Within SevenNet-0 (machine-learned potential), CuInSn in R3m is found to have a lowest optical-branch frequency at the BZ center (negative for an imaginary mode) of 57.04 cm-1. HgZn₅S₄Te₂ in R3 was studied in DFT (PBEsol), where its lowest optical-branch frequency at the BZ center (negative for an imaginary mode) equals 39.80 cm-1. W₂Mn₃Au in P6₃/mmc was studied in MACE-MPA-0 (machine-learned potential), where its lowest optical-branch frequency at the BZ center (negative for an imaginary mode) equals 42.12 cm-1. Within AM05, ordered Mg₀.₂₅Cd₀.₅Zn₀.₂₅Se in P4̄2m is found to have a lowest optical-branch frequency at the BZ center (negative for an imaginary mode) of 31.46 cm-1. TaCo₂Pd in Pmmn was studied in PET-OMat-S (machine-learned potential), where its lowest optical-branch frequency at the BZ center (negative for an imaginary mode) equals 90.91 cm-1. NbIr2 in Fd-3m was studied in DFT (PBEsol), where its lowest optical-branch frequency at the BZ center (negative for an imaginary mode) equals -101.4 cm-1. Within hybrid DFT (HSE06), MgPbZn₂Se₂S₂ in Cm is found to have a lowest optical-branch frequency at the BZ center (negative for an imaginary mode) of 30.00 cm-1. Within PET-OMAD-S (machine-learned potential), V₅Ir in Cmmm is found to have a lowest optical-branch frequency at the BZ center (negative for an imaginary mode) of 142.5 cm-1. FeRh₄ZnSn₂ in P4/mmm was studied in DFT (PBEsol) (remark: not the ground state), where its lowest optical-branch frequency at the BZ center (negative for an imaginary mode) equals 106.8 cm-1. Ti6PtIn in Pm-3 was studied in DFT (PBEsol), where its lowest optical-branch frequency at the BZ center (negative for an imaginary mode) equals 107.2 cm-1. RuVCoGa in F4̄3m was studied in MACE-MPA-0 (machine-learned potential), where its lowest optical-branch frequency at the BZ center (negative for an imaginary mode) equals 197.0 cm-1. V3Mo5 in P4/mmm was studied in PET-OMat-S (machine-learned potential), where its lowest optical-branch frequency at the BZ center (negative for an imaginary mode) equals 65.21 cm-1. Within MACE-MPA-0 (machine-learned potential), Rh₄NiCu₅ in P3m1 is found to have a lowest optical-branch frequency at the BZ center (negative for an imaginary mode) of 34.33 cm-1. Within hybrid DFT (HSE06), zirconium dialuminide (ZrAl₂) in P6₂22 is found to have a lowest optical-branch frequency at the BZ center (negative for an imaginary mode) of -53.31 cm-1. Within PET-OMAD-S (machine-learned potential), Mg2Hg3S4Se in Imm2 is found to have a lowest optical-branch frequency at the BZ center (negative for an imaginary mode) of 22.63 cm-1. Within hybrid DFT (HSE06), VMoPt8 in P4/m is found to have a lowest optical-branch frequency at the BZ center (negative for an imaginary mode) of 77.73 cm-1. ordered Hf₀.₅Zr₀.₅Si₀.₅Ge₀.₅ in P2₁/m was studied in PET-OMat-S (machine-learned potential), where its lowest optical-branch frequency at the BZ center (negative for an imaginary mode) equals 102.4 cm-1. ordered PbGeS₀.₅Se₁.₅ in Cmmm was studied in PET-OMat-S (machine-learned potential), where its lowest optical-branch frequency at the BZ center (negative for an imaginary mode) equals -162.1 cm-1. Within SevenNet-l3i5 (machine-learned potential), MnNi₅ in Cmmm is found to have a lowest optical-branch frequency at the BZ center (negative for an imaginary mode) of 152.0 cm-1. Within PET-OMAD-S (machine-learned potential), Sb₃Al₅N₇P in P3m1 is found to have a lowest optical-branch frequency at the BZ center (negative for an imaginary mode) of -45.40 cm-1. Within SevenNet-0 (machine-learned potential), BaNaSeF in P4/nmm is found to have a lowest optical-branch frequency at the BZ center (negative for an imaginary mode) of 44.59 cm-1. Within DFT (PBEsol), MnFe₈Pt₃ in P2/m (remark: not the ground state) is found to have a lowest optical-branch frequency at the BZ center (negative for an imaginary mode) of 43.72 cm-1. PtCoAl in Pnma was studied in DFT (r2SCAN) (remark: doubtful), where its lowest optical-branch frequency at the BZ center (negative for an imaginary mode) equals -147.8 cm-1. Within SevenNet-0 (machine-learned potential), ZnSbSe₂I in C2/m (remark: doubtful: it relaxed to a cell whose proportions differ from the given one's by over 8%) is found to have a lowest optical-branch frequency at the BZ center (negative for an imaginary mode) of -62.90 cm-1.